Task: estimate the PBEsol + SOC result for fcc Ir (Fm-3m).
Answer: intrinsic resistivity at 300 K 5.0 uOhm cm
Experimentally, it has a resistivity of 4.71 μΩ cm (wrought metal).

Q: What does DFT (r2SCAN) give for η-MgZn2 (P6_3/mmc)?
A: The intrinsic resistivity at 300 K is 12.0 uOhm cm.
When it is measured, the resistivity is 18.975 μΩ cm (polycrystal, 313 K, electrical conductivity, deformed sample).